DFT results

At the PBEsol+D3 level, LiGaSSe in #24 shows a volume of 20.8 Å³/atom.

At the HSE06 level, Zr5ScC3 in Cm shows a volume of 17.2 Å³/atom.

According to LAK, B3N2As in #156 (at 6 GPa) has a volume of 8.3 Å³/atom.

According to optB86b-vdW+U, LuIrSi3 in #107 has a volume of 16.8 Å³/atom.